GGA-PBEsol gives tetragonal Ag1 Cu1 Hf2 [P4mm, No. 99] a K0 of 135 GPa.

PET-OMat-S (machine-learned potential) gives monoclinic Si8 Ti5 Zr3 [Pm, No. 6] a K0 of 141 GPa.

GGA-PBEsol gives rhombohedral Cu1 F6 Ni1 [R-3, No. 148] a K0 of 46 GPa.

GGA-PBEsol gives monoclinic Mg1 S1 Se7 Zn7 [Cm, No. 8] a K0 of 64 GPa.

SevenNet-0 (machine-learned potential) predicts that orthorhombic K2 Ni4 Se1 Te3 [Amm2, No. 38] has a K0 of 25 GPa.

PET-OMat-S (machine-learned potential) gives hexagonal Al1 Ca2 Zn3 [P6_3/mmc, No. 194] a K0 of 47 GPa.

SevenNet-0 (machine-learned potential) predicts that monoclinic Ge4 N4 O1 S1 [Cm, No. 8] has a K0 of 71 GPa.

GGA-PBEsol predicts that tetragonal Mn1 Pt3 Si4 Sr2 [P-4m2, No. 115] has a K0 of 98 GPa.

EAM (force field) predicts that orthorhombic Mg1 Ni5 [Cmmm, No. 65] has a K0 of 120 GPa.

rVV10 gives tetragonal Hf3 Se2 [I4/mmm, No. 139] a K0 of 64 GPa.

PET-OMat-S (machine-learned potential) gives TaTi4WRu6 [Imm2] a K0 of 224 GPa.

SevenNet-l3i5 (machine-learned potential) predicts that orthorhombic Ga1 O1 Sc3 [Cmcm, No. 63] has a K0 of 91 GPa.